{"compound": "Hf2ZrSe6", "system": "2D sheet", "method": "HSE06@PBE", "calculated band gap [eV]": 1.22}
{"compound": "TaNb2CN2", "space_group": "Imm2, no. 44", "system": "(010) facet, film 8.8 angstroms in thickness", "method": "PBEsol", "surface energy [J/m^2]": 1.59}
{"compound": "HgZnS2", "space_group": "P3m1", "system": "Ga substituting for Hg, 1 in 9", "method": "PBEsol", "remark": "doubtful", "⟨d⟩ from the doped site to its 4 NNs [Å]": 2.324}
{"compound": "Ga3AlIn2N6", "space_group": "P31m, no. 157", "system": "(10-10) facet, film 9.9 angstroms in thickness", "method": "PBEsol", "surface energy [J/m^2]": 1.59}
{"compound": "GaAlAsSb", "space_group": "P3m1", "system": "(11-20) surface, 6.3 Å film", "method": "LDA", "remark": "doubtful: it includes the strain energy of another functional's geometry", "surface energy [J/m^2]": 0.71}
{"compound": "chalcopyrite-type zinc tin antimonide", "system": "(110) facet, film 4.4 angstroms in thickness", "method": "PBEsol", "mean nearest-neighbor separation [Å]": 2.655, "distance between the top and bottom atomic planes of the slab [Å]": 2.994, "shortest interatomic distance [Å]": 2.590}
{"compound": "zinc-blende SiGe", "system": "(110) facet, slab thickness 4.0 Å, H-passivated", "method": "LDA", "ionisation energy [eV]": 5.14}
{"compound": "rammelsbergite (nickel diarsenide)", "space_group": "Pnnm, no. 58", "system": "(001) facet, film 8.9 angstroms in thickness", "method": "r2SCAN", "work function [eV]": 4.96}